Calculated properties

Crystal & Symmetry & Theory & Result \\
\hline
Ni2CaSi3 & I4/mmm, no. 139 & DFT (r2SCAN) & theoretical density 4.37 g/cc; energy of cohesion 4.74 eV atom⁻¹; Fermi-level density of states 0.43 per eV per atom \\
RuReVP & I-4, no. 82 & DFT (r2SCAN) & theoretical density 11.70 g/cc; energy relative to competing phases 102 meV per atom; energy of cohesion 5.97 eV atom⁻¹; Fermi-level density of states 0.74 per eV per atom \\
CrFe2GaGe2 & Amm2 & DFT (r2SCAN) & theoretical density 6.92 g/cc; energy relative to competing phases 63 meV per atom; energy of cohesion 3.91 eV atom⁻¹; Fermi-level density of states 0.38 per eV per atom \\
Tm2Ba3S6 & R-3c, no. 167 & hybrid DFT (HSE06) & theoretical density 5.23 g/cc; energy relative to competing phases -1 meV per atom \\